According to HSE06-D3(BJ)//r2SCAN+rVV10, the etch step (*Ge)SiCl3 + HF(g) + H2O(g) → *GeH + H2O(g) + SiCl3F(g) (HF breaking the last Si-Ge back bond, with H2O as the proton's relay) on H/Ge(111) at a coverage of one H on every top-layer Ge atom (cell area 1.25 nm²) (remark: r2SCAN+rVV10 missed its lab check on barriers) has an activation barrier relative to the adsorbed reactants of 1.83 eV, a ΔE‡ measured from the separated reactants of 1.07 eV and a backward activation energy E_a,b (adsorbed products as reference) of 2.03 eV.
At the r2SCAN on r2SCAN+rVV10 geometries level, the reaction Si-O + NH3 → Si-NH2 + H-O of one molecule with one Si-O bond in a-CaMgSi2O6 (one bond selected for low product energy, r = 1.65 Å, CN(attacked Si) = 4 O, CN(leaving O) = 1 Si + 2 Mg, angles to the bond at the leaving atom 113° and 125°) (remark: barely checked against measurements; a learned potential made the glass; other bonds change too; probably about 0.2 eV too low, to judge by coupled cluster on molecules; the search is unsure in glasses with a metal; includes the molecule's move from another atom, where it may react more easily) shows an activation energy E_a from the lowest-energy pre-reaction state at the bond of 2.26 eV.
At the HSE06-D3(BJ)//r2SCAN+rVV10 level, the etch step *GaCl2 + *N + HF(g) + H2O(g) → *GaCl2-F + *N-H + H2O(g), where F is shared with Ga (HF splitting its H-F bond over GaCl2 and N, with H2O as the proton's relay) on GaN(0001) with Cl:Ga(top) = 3:4 (1.05 nm² supercell) (remark: not checked against measurements; a higher saddle may lie on the way; other bonds change too; the polar slab has an unscreened field; the saddle covers only a later part of the step) shows an activation barrier relative to the adsorbed state of 2.39 eV and an energy of the TS referenced to the separated reactants of 0.88 eV.
According to HSE06-D3(BJ)//r2SCAN+rVV10, the ligand transfer F* + SnCl4 → Cl* + SnFCl3, which hands Cl to a top Li atom (originally bonded to 5 F) on LiF(100) (1.18 nm² cell) (remark: r2SCAN+rVV10 missed its lab check on barriers; no saddle was found) has an activation barrier relative to the adsorbed state of 1.31 eV and a highest overall barrier between any state and a later state, with the desorption step counted of 1.31 eV.
At the r2SCAN+rVV10 level, the ligand transfer F* + SiHCl(CH3)2 → H* + SiFCl(CH3)2, which hands H to a top Al atom (originally bonded to 6 F) on α-AlF3(01-12) at its sixfold site (1.92 nm² cell) (remark: this method missed its lab check on barriers; a higher saddle may lie on the way; a lower path may exist; the barrier may be largely the molecule's release from another site) shows an activation barrier relative to the adsorbed state of 1.02 eV, an energy of the TS referenced to the separated reactants of -0.09 eV, a transition-state energy relative to the adsorbed products of 0.86 eV and a highest overall barrier between any state and a later state, with the desorption step counted of 1.62 eV.
At the rev-vdW-DF2//r2SCAN+rVV10 level, the etch step *Y + *OH + HCl(g) + H2O(g) → *Y-Cl + H2O(g) + H2O(g) (HCl turning OH into H2O, with H2O as the proton's relay) on hydroxylated bixbyite Y2O3(111), with 3.1 bridging OH per nm² (1.94 nm² cell) (remark: not checked against measurements; a barrierless path may exist; a lower path may exist; the barrier may be largely the molecule's release from another site) shows an activation barrier relative to the adsorbed state of 0.08 eV, an energy of the TS referenced to the separated reactants of -0.84 eV, a transition-state energy relative to the adsorbed products of 1.65 eV and a highest overall barrier between any state and a later state, with the desorption step counted of 1.50 eV.
At the r2SCAN on r2SCAN+rVV10 geometries level, the reaction Si-O + HCl → Si-Cl + H-O of one molecule with one Si-O bond in amorphous SiO_x (x = 1.75) in a supercell of composition Si40O70 (reaction at the bond whose TS lies lowest of those examined) (remark: barely checked against measurements; the glass is a bond-switching model; probably about 0.2 eV too low, to judge by coupled cluster on molecules) shows an activation energy E_a from the lowest-energy pre-reaction state at the bond of 0.58 eV.
According to rev-vdW-DF2//r2SCAN+rVV10, the reaction N-H* + SiHCl3 → N-SiHCl2* + HCl (first ligand exchange) on NH2/NH-terminated β-Si3N4(0001) (6.0 NH2 nm⁻², 6.0 NH nm⁻²) (1.50 nm² supercell) (remark: r2SCAN+rVV10 missed its lab check on barriers; a lower path may exist) has an activation barrier relative to the adsorbed state of 0.31 eV and an energetic span δE, max(E_j − E_i) with state j after state i, desorption included of 0.51 eV.
At the RPBE//r2SCAN+rVV10 level, the etch step (*Si)GeH2Cl + H2O(g) → *SiH + GeH2Cl(OH)(g) (H2O breaking the last Ge-Si back bond) on H/Si(111) at a coverage of one H on every top-layer Si atom (cell area 1.15 nm²) (remark: r2SCAN+rVV10 missed its lab check on barriers; a lower path may exist) shows an activation barrier relative to the adsorbed reactants of 1.76 eV, a ΔE‡ measured from the separated reactants of 1.72 eV and a backward activation energy E_a,b (adsorbed products as reference) of 1.64 eV.
According to r2SCAN on r2SCAN+rVV10 geometries, the reaction Zn-O + NH3 → Zn-NH2 + H-O of one molecule with one Zn-O bond in a-ZnSnO3 (one typical scissile bond of 2.1 Å, first coordination shell of the attacked Zn: 6 O, of the leaving O: 3 Zn, 1 Sn at 89°, 107° and 148° from the bond) (remark: barely checked against measurements; a learned potential made the glass; other bonds change too; probably about 0.2 eV too low, to judge by coupled cluster on molecules; the search is unsure in glasses with a metal; includes the molecule's move from another atom, where it may react more easily) has an activation energy E_a from the lowest-energy pre-reaction state at the bond of 0.55 eV.
At the rev-vdW-DF2//r2SCAN+rVV10 level, the reaction Bi (adatom) + Si (top layer) → Bi (top layer) + Si (adatom) (an adatom's exchange into the top layer) on clean Si(001)-2×1 at an in-plane strain of −3.0% (2.22 nm² supercell) (remark: not checked against measurements) shows an E_act of 1.07 eV and a reverse activation barrier E_a(rev) of 1.11 eV.
At the r2SCAN+rVV10 level, the reaction SiCl2(g) → SiCl2* (addition to dangling bonds; one Si atom bonds to the bare site) at a bare Si atom on otherwise H-covered 3C-SiC(001)-2×1 (H adsorbed on a neighbouring Si atom, 1.52 nm² slab cell) (remark: this method missed its lab check on barriers; no saddle was found; the barrier from the intact adsorbed state is unknown) shows an E_act, measured from the start of the reaction coordinate of 0.00 eV.
According to ωB97M-V//r2SCAN+rVV10, the reaction OH* + tBuOH → OtBu* + H2O (surface group's replacement) on hydroxylated anatase TiO2(001), with 4.7 terminal OH per nm² (1.28 nm² cell) (remark: not checked against measurements) has an activation barrier relative to the adsorbed state of 0.32 eV, an apparent barrier referenced to separated reactants of -0.51 eV, an energy barrier of the reverse surface reaction, from adsorbed products of 0.24 eV and an energetic span δE, max(E_j − E_i) with state j after state i, desorption included of 0.45 eV.
According to rev-vdW-DF2//r2SCAN+rVV10, the reaction ZnEt2 → ZnEt* + Et* (dissociative adsorption) on pristine RuO2(110) surface (1.18 nm² supercell) (remark: r2SCAN+rVV10 missed its lab check on barriers; a lower path may exist; its electronic state is in doubt; r2SCAN+rVV10's magnetism here may be an artefact) has an activation barrier relative to the adsorbed state of 0.21 eV, an apparent barrier referenced to separated reactants of -1.15 eV, a reverse activation barrier E_a(rev) of 0.98 eV and an overall reaction barrier, maximum energy rise from any state to a subsequent state of 0.21 eV.
At the r2SCAN+rVV10 level, the reaction AlCl3(g) → AlCl2* + Cl* (dissociative adsorption; AlCl2 goes to the N atom and Cl to the In atom) at two bonded surface atoms (bare In and bare N) on InN(10-10) surface without adsorbates (1.61 nm² supercell) (remark: this method missed its lab check on barriers; the saddle may be that of another motion) shows an activation barrier relative to the adsorbed state of 0.53 eV, an apparent barrier referenced to separated reactants of -3.29 eV and a reverse activation barrier E_a(rev) of 0.90 eV.
According to HSE06-D3(BJ)//r2SCAN+rVV10 with a ωB97M-V cluster correction, the etch step (*Ge)(*Si)(*SiF)GeF + HF(g) → (*Si)(*SiF)GeF2 + *GeH (HF breaking the Ge-Ge back bond) on (100) surface of Si0.5Ge0.5 in the 2×1 reconstruction with one F at each end of every dimer (Ge centre, starting bond lengths Ge–F 1.75 Å, Ge–Si 2.40 Å, Ge–Si 2.47 Å, Ge–Ge 2.43 Å, 2.43 Å bond cleaved, surface area per cell 1.22 nm²) (remark: r2SCAN+rVV10 missed its lab check on barriers; one random arrangement of the alloy) has an activation barrier relative to the adsorbed reactants of 1.96 eV, a ΔE‡ measured from the separated reactants of 1.47 eV and a backward barrier of 1.17 eV.